WSi₂–TaN–WSi₂ sandwich (electrodes: C11b (110), interlayer: Ta-terminated NaCl-structure (111), 7 atomic planes), stack listed bottom to top, 3:7:3 surface unit cells, maximum strain 3.4%, twist between close-packed rows of successive crystals 19° then 19°
functional: r²SCAN
remark: an idealized interface; a lower structure may exist
net Bader charge per area of the lower WSi2: -3.9 e/nm²
net Bader charge per area of the TaN: 7.8 e/nm²
net Bader charge per area of the upper WSi2: -3.9 e/nm²